Simulation summary

With DD-PBE0 on HSE06 geometries, we obtain for the N(O)–Al(Ge) pair in argutite (GeO2) (charge +1, spin 1/2, about C1 symmetry, nucleus: Ge with 6 O at 1.82 to 2.03 Å, 2.78 Å from the atom with the most spin) (remark: this charge is never the stable one; the isotropic part lacks core polarization) an a_iso(⁷³Ge) of -7.31 MHz and a ⁷³Ge axial hyperfine parameter b (defined by A∥ = a + 2b) of -0.87 MHz.
With r²SCAN on r²SCAN+rVV10 geometries, we obtain for a C atom (in CH3; bonded to 3 H, and to Ti of the surface) of the adsorbed product of the step AlMe2(OiPr) → AlMe(OiPr)* + Me* on bare TiN(100) surface (surface coverage 0.86 nm⁻²) (remark: the program warned about the relaxation's electronic state; the product may have lower forms) a ground-state Bader charge of C of -0.43 e.
Calculations on a Ga atom (neighbours O at 1.88, 1.90 and 1.92 Å; nearest metal Ga at 2.81 Å; 1.78 Å from the defect) with the most spin in its sphere at an O vacancy with two H 3.0 Å away (charge +1; as H2; the missing O was bonded to 1 Ga and 2 Zn; the metals nearest to the vacant site are Ga at 1.8 Å, Zn at 2.6 Å, Zn at 2.8 Å, In at 3.1 Å and Ga at 3.7 Å) in amorphous InGaZnO4 of low density (4.75 g/cm³) with r²SCAN (remark: a learned potential made the glass; the structure isn't a minimum in HSE06; this form is never the stable one in HSE06) yield a local s spin magnetization inside the PAW sphere of 0.152 electrons, an on-site p spin magnetisation within the PAW radius of 0.118 electrons and an on-site d spin population (PAW sphere) of 0.005 electrons.
With HSE06-D3(BJ)//r²SCAN+rVV10 with a ωB97M-V cluster correction, we obtain for the reaction F* + H* → HF(g) (recombinative desorption) at facing atoms of two dimer rows (Ge-F and Sn-H) on otherwise hydrogen-covered germanium (001)-(2×1) surface (surface cell area 2.56 nm²) (remark: r2SCAN+rVV10 missed its lab check on barriers; a state with two lone dangling bonds may have a lower, spin-polarized form) an activation energy E_a of 2.12 eV, an E_b,rev referenced to the adsorbed products of 0.64 eV and a maximum uphill energy along the full pathway through desorption, from any state to any later one of 2.12 eV.
Calculations on an O atom (bonded to 2 Si at 1.61 to 1.63 Å with an angle of 142°; 2.1 Å from the defect's centre; 5.5 Å into the amorphous SiO2 from the other interface) at a Si dangling bond (backed by three O) with added Cl (charge 0; 5.7 Å into the amorphous SiO2 from the interface) in a stack of N-incorporated SiO2 on Si(001) with HSE06 ΔSCF (remark: atoms' shifts narrowly missed their lab check; one small model of the interface) yield an O 1s core-level shift relative to the same atom in the defect-free structure of 0.30 eV.
With HSE06, we obtain for the Fe(i)–In(Si) pair in Si (global-minimum configuration found for each charge state) a change in defect formation energy at -1.5% volumetric strain under hydrostatic deformation, charge state 0 of 154 meV, a change in defect formation energy at +1.5% volumetric strain under hydrostatic deformation, charge state 0 of -149 meV, a formation energy relative to the unstrained crystal at -2% biaxial strain in the (001) plane, most stable orientation, defect charge 0 of 215 meV, a formation energy relative to the unstrained crystal at +2% biaxial strain in the (001) plane, most stable orientation, defect charge 0 of -270 meV, a formation energy at -1% strain under [110] uniaxial stress relative to the unstrained crystal, charge state 0, energetically most favourable orientation of 40 meV and a formation energy at +1% strain under [110] uniaxial stress relative to the unstrained crystal, charge state 0, energetically most favourable orientation of -64 meV.
Calculations on an ordered monolayer of the silanetriol C6H3F5O3Si (O-H* + R-Si(OH)3 → O-Si(OH)2R* + H2O, R = pentafluorophenyl) on 4H-SiC(0001) slab whose top Si atoms each carry one OH (4.07 × 10¹⁴ molecules/cm², 2 per cell) with BEEF-vdW on rev-vdW-DF2 geometries (remark: not checked against measurements; on the hexagonally stacked one of this polytype's two terraces; the silanes aren't cross-linked) yield an energy of reaction per attached molecule starting from the unfunctionalised substrate and the gas (negative if downhill) of 0.66 eV.
With r²SCAN, we obtain for the V(P)–N(P) pair in GaP (charge +1, C1 symmetry, local vibrational mode: the 3rd highest of 3) a vibrational frequency in the harmonic approximation of 433 cm-1, a harmonic vibrational frequency (64-site supercell, single k-point) of 431 cm-1 and a ν̃_harm (¹⁴N → ¹⁵N at the defect's N) of 421 cm-1.
With r²SCAN+rVV10, we obtain for a C atom (bonded to O and 2 C) of intact adsorbed acetone on fluorinated monoclinic HfO2(-111), with 18.3 F per nm² (coverage 0.76 per nm²) (remark: the surface is metastable, as it has a lower form; a bond of the surface opens) a bond distance R(C–O) of 1.24 Å, a bond length d(C-C) of 1.48 Å and a height h above the top non-H atom of the adsorbate-free slab of 1.0 Å.
With r²SCAN ΔSCF on r²SCAN+rVV10 geometries, we obtain for a Sn atom (in C6H18N3Sn; bonded to 3 N, and to O of the surface) of the adsorbed product of the step O-H* + Sn(NMe2)4 → O-Sn(NMe2)3* + HNMe2 on Ge(100)-(2×1):H,OH with one of each on every dimer and all OH along the same edge of the row (surface coverage 0.78 nm⁻²) (remark: not checked against measurements; the product may have lower forms; less sure, as electrons probably drifted into a level that the hole pulls down) a Sn 3d5/2 core-level shift vs. Sn bonded to 4 N in gas-phase tetrakis(dimethylamido)tin of -0.30 eV and a final-state (screening) part of the Sn 3d5/2 shift (relative to Sn bonded to 4 N in gaseous Sn(NMe2)4) of -1.15 eV.
With r²SCAN with HSE06 band edges, we obtain for Re(Ga) in CuAu-ordered Ga0.5Al0.5As (chemically ordered alloy, growth conditions giving the lowest formation energy, Δμ(Re) = 0 eV, Δμ(Ga) = -0.75 eV with respect to elemental Re and Ga) (remark: not checked against measurements) a defect formation energy of the +2 charge state for E_F at the valence band edge of 1.96 eV, a defect formation energy of the +1 charge state for E_F at the valence band edge of 2.09 eV, a defect formation energy of the 0 charge state for E_F at the valence band edge of 2.71 eV, a defect formation energy of the -1 charge state for E_F at the valence band edge of 4.47 eV and a defect formation enthalpy with the Fermi energy at midgap of 2.71 eV.
Calculations on the decomposition of surface-bound IrCl3 to surface-bound IrCl2 and Cl on Ir(111) with 21.3 coadsorbed B atoms per nm² (1.03 nm² surface supercell) with r²SCAN+rVV10//rev-vdW-DF2 (remark: the same calculation in rev-vdW-DF2 missed its lab check on clean surfaces' barriers; the barrier may be too high, as the path starts above the reactants' lowest state; the saddle has no imaginary mode on a rigid slab; the surface itself rearranges; the search may have missed a lower arrangement of the layer; the clean surface's value is doubtful) yield an E_TS(covered) − E_TS(clean), both relative to the gas phase of -0.88 eV.
Calculations on the etch step (*NH)2(*O)Si(OH) + H2O(g) + H2O(g) → (*NH)2Si(OH)2 + *OH + H2O(g) (H2O breaking the Si-O back bond, with a second H2O as the proton's relay) on amorphous Si2N2O with surface concentrations [NH2] = 1.7 nm⁻², [OH] = 3.4 nm⁻² and [NH] = 3.4 nm⁻² (Si site with initial bond lengths Si-O 1.62, 1.66 Å and Si-N 1.70, 1.73 Å, breaking the 1.66 Å bond, 1.18 nm² cell) with r²SCAN+rVV10 (remark: not checked against measurements; one patch of a glass that a learned potential made; one site of one small amorphous model; the surface is metastable, as it has a lower form) yield a co-adsorption energy of the two reactant molecules (negative if bound) of -1.48 eV.
With transition-state theory with Eckart tunneling on PW6B95-D3(BJ)//ωB97X-D3(BJ), we obtain for gas-phase protolytic ligand exchange between AlH(CH3)2 and (CH3)2NNH2 forming Al(CH3N(CH3)NH)(CH3)2 and H2 (remark: the same calculation in ωB97M-V missed its lab check on rates) a log10 rate constant (cm3 molecule-1 s-1, 100 °C, high-P limit) of -15.3, a log10 rate constant (cm3 molecule-1 s-1, 200 °C, high-P limit) of -15.3, a log10 rate constant (cm3 molecule-1 s-1, 300 °C, high-P limit) of -15.2 and a log10 rate constant (cm3 molecule-1 s-1, 400 °C, high-P limit) of -15.1.
Calculations on a freestanding (-111)-oriented monoclinic HfO2 (P21/c) thin film with a thickness of 6 cation layers (2 H2O per face per 44 Å² cell, 2 Y_Hf and 1 O vacancy, surface-layer dopants) with r²SCAN+rVV10 (remark: not checked against measurements; includes a lasting rearrangement of the host; sensitive to the arrangement of H) yield a change in vacuum-level discontinuity on dopant incorporation (surface near the dopants minus remote surface) of -0.42 eV.
Calculations on substitutional Mg on Sc sites at the Σ5 (310)[001] STGB in L1₂ Al3Sc (GB solute coverage = 0.95 atoms nm⁻²) with r²SCAN yield a shortest Mg-Al contact of 2.93 Å, a shortest Mg-Sc contact of 3.29 Å and an expansion normal to the boundary relative to the clean boundary of -0.03 Å.
Calculations on an O atom (bonded to 2 Ga and 1 Zn; 2.66 Å from the defect) at interstitial H (charge -1; as H on metal; nearest metals Ga at 1.7 Å, Zn at 1.9 Å, Ga at 2.5 Å, Ga at 2.6 Å and Ga at 3.2 Å) in amorphous In-Ga-Zn oxide (In:Ga:Zn = 1:4:1) with LAK on r²SCAN geometries (remark: such values missed their lab check; a learned potential made the glass; usually not the lowest form at this charge) yield a ¹⁷O QCC (C_Q) of 4.59 MHz.
Calculations on an O atom (bonded to 3 Al at 1.80 to 1.84 Å; 3.0 Å from the defect's centre; 1.8 Å into the amorphous Al2O3 from the interface) at an As dangling bond (backed by one Al, one Ga and one In) with O in place of the As (charge 0; 0.7 Å into the In0.5Ga0.5As from the interface) in a stack of Al2O3 on As-terminated In0.5Ga0.5As(001) with r²SCAN ΔSCF on HSE06 geometries (remark: atoms' shifts narrowly missed their lab check; one small model of the interface; the alloy is an ordered stand-in) yield an O 1s core-level shift relative to the same atom in the defect-free structure of -0.31 eV.
Calculations on an isolated Zn adatom at a close-packed step edge of Ni(100) with transition-state theory on RPBE (remark: the same calculation in r2SCAN+rVV10 missed its lab check on barriers; the prefactor is assumed, and may be tenfold off) yield a Γ_ex per path for step descent at 25 °C of 0.0025 s⁻¹, a Γ_ex per path for step descent at 100 °C of 2.8 s⁻¹, a Γ_ex per path for step descent at 250 °C of 8200 s⁻¹ and a Γ_ex per path for step descent at 400 °C of 690000 s⁻¹.
Calculations on an In atom (bonded to 6 O; 4.00 Å from the defect) at an O vacancy holding two H (charge 0; as two H on metals; the missing O was bonded to 4 In; nearest metals In at 2.2 Å, In at 2.2 Å, In at 2.3 Å, In at 2.4 Å and Ga at 3.7 Å) in amorphous indium gallium oxide with an atomic In:Ga ratio of 2:1 with LAK on r²SCAN geometries (remark: such values missed their lab check, which had only other elements; a learned potential made the glass) yield a ¹¹⁵In quadrupole coupling C_Q (eQV_zz/h) of -203 MHz.
With r²SCAN + one-dimensional multiphonon theory with HSE06 coupling, we obtain for the Sc(Ga)–F(N) pair in GaN (net spin moment: 0 μB for charge +2, 1 μB for charge +1) (remark: one charge is never the lowest (negative U); one vibration describes it poorly; from an extrapolated curve; such values missed their lab check badly, and real capture can be far faster) a direct multiphonon-emission cross section for conduction-band electron capture at 300 K, q = +2 of 9.6e-16 cm².
With r²SCAN, we obtain for a Ga atom (bonded to 5 O; 3.90 Å from the defect) at an O vacancy holding one H (charge -1; as H on metal; the missing O was bonded to 3 Ga; nearest metals Ga at 1.6 Å, In at 2.2 Å, Ga at 2.3 Å, Ga at 2.9 Å and Ga at 3.4 Å) in amorphous indium gallium oxide with an atomic In:Ga ratio of 1:2 (remark: not checked against measurements; a learned potential made the glass; metals trap two of the electrons, and in HSE06 such forms are almost never as stable as charge +1; without the cell's charged background, about 0.2 eV higher per unit of positive charge; with the core hole its sign may differ) a Ga 1s binding energy shift in the initial-state approximation, relative to the Ga mean in the pristine film of -0.16 eV and a Ga 1s binding energy shift in the initial-state approximation, relative to the same atom without the defect of -0.03 eV.
Calculations on a 3-atom Co cluster on bare α-MoO3(010) (unreacted with the surface) with rev-vdW-DF2 (remark: the same calculation in r2SCAN+rVV10 missed its lab check; may include a change of the surface itself; an atom lies within the surface) yield a relative energy of the upright or heaped isomer with respect to the flat-lying isomer of 0.15 eV.
Calculations on a Zn atom (bonded to 4 O; 3.46 Å from the defect) at interstitial H (charge -1; as a hydroxyl; nearest metals Ga at 2.4 Å, Zn at 2.7 Å, Ga at 2.7 Å, Ga at 3.0 Å and Zn at 3.1 Å) in amorphous gallium zinc oxide with an atomic Ga:Zn ratio of 2:1 with r²SCAN (remark: not checked against measurements; a learned potential made the glass; metals trap two of the electrons; without the cell's charged background, about 0.2 eV higher per unit of positive charge; with the core hole its sign may differ) yield a Zn 1s binding energy shift in the initial-state approximation, relative to the Zn mean in the pristine film of 0.50 eV and a Zn 1s binding energy shift in the initial-state approximation, relative to the same atom without the defect of 0.28 eV.